* Mg3Au2Al in Ibam: DFT (r2SCAN) optical reflectivity R at 450 nm 69 %, optical reflectivity R at 550 nm 71 %, optical reflectivity R at 633 nm 80 %, optical reflectivity R at 650 nm 81 %
* trigonal Ca1 Cl1 P1 Sr1 in P3m1, #156: r2SCAN+rVV10 shifted to the HSE06 gap RI (long-wavelength limit) 2.13, high-frequency relative permittivity 4.55, refractive index at 589 nm 2.32, long-wavelength refractive-index anisotropy 0.050, birefringence (λ = 589 nm) 0.116, Abbe number (ν$_d$) 6.2
* orthorhombic Co2 Ni1 Zr1 in Cmcm, #63: DFT (r2SCAN) PDOS(E$_F$) of zirconium 4d orbitals per eV per atom of Zr 0.36, PDOS(E$_F$) of cobalt 3d orbitals per eV per atom of Co 0.81, PDOS(E$_F$) of nickel 3d orbitals per eV per atom of Ni 0.30
* tetragonal Co4 Ru1 Sc5 in P4/mmm, #123, recoil-free γ-ray resonance absorption by ruthenium-99: DFT (r2SCAN) chemical isomer shift of Ru relative to ruthenium metal -0.06 mm/s, nuclear quadrupole coupling constant of ruthenium 0.16 mm/s, V$_{zz}$ at the Ru nucleus 2.04 ×10²¹ V/m², EFG asymmetry parameter η at the Ru site 0.00
* NiCo2O4 in Imma: hybrid DFT (HSE06) calculated band-gap energy 0.84 eV
* Mg2Zn4Ga3 in P-1: DFT (r2SCAN) perceptual lightness L* 90, a* 0.00, CIELAB b* -3, C* (CIELAB color) 3
* tetragonal Ag1 Mg2 Pt1 in P4/mmm, #123: DFT (r2SCAN) (remark: elastically unstable) mass per unit volume 8.70 g cm⁻³
* HfNbIn2 in P4/mmm: DFT (r2SCAN) wavelength of the dip in reflectivity 450 nm, reflectance at the dip 42 %
* HfTi2S in Cmcm: DFT (r2SCAN) σ$_{abs}$/V for a small spherical nanoparticle in water at λ = 400–700 nm 13 μm²/μm³, σ$_{abs}$/V for a small spherical nanoparticle in water at λ = 700–1350 nm 4.8 μm²/μm³
* monoclinic Cu2 Na2 Se4 Zr1 in C2/m, #12: DFT (r2SCAN) nearest-neighbour Cu–Se distance 2.41 Å, nearest-neighbour Zr–Se distance 2.72 Å, nearest-neighbour Na–Se distance 2.97 Å
* monoclinic I4 O2 Rb2 U1 in C2/m, #12: r2SCAN+rVV10 shifted to the HSE06 gap refractive index at 589 nm in a direction 35° from the a axis 1.83, refractive index at 43° from [001] at a wavelength of 589 nm 2.11, refractive index n$_b$ at 589 nm 2.17
* trigonal F6 Li1 Mo1 Sr1 in P312, #149: r2SCAN+U 300 K effective density of valence-band states N$_V$ 2.4e+21 cm⁻³, energy separation to the next valence band of the same spin 0.00 eV